Calculated properties

We ran r2SCAN+D4 on trigonal MgZn7S2O6 (P3m1) and found that its m_e* is 0.22 m_0. We ran PBEsol on AgCd2InS4 (I-42m) and found that its m_e* is 0.09 m_0. We ran r2SCAN on SrInGaSnO6 (R3) and found that its m_e* is 0.25 m_0. When tetragonal Ba3PtO4 (I4/mmm) is calculated with LDA (remark: doubtful), the m_e* is 0.48 m_0. When orthorhombic ZrSi2C3 (Pmm2) is calculated with MS-B86bl (remark: doubtful: the gap is so narrow that the bands may be inverted), the m_e* is 0.38 m_0. We ran r2SCAN on rhombohedral K2TlAsF6 (R3) and found that its m_e* is 0.89 m_0. When RbVOBr2Cl2 (C2) is calculated with SOGGA, the m_e* is 2.32 m_0. When Cs2Hg2Br2I3Cl (Pm) is calculated with PBEsol, the m_e* is 0.55 m_0.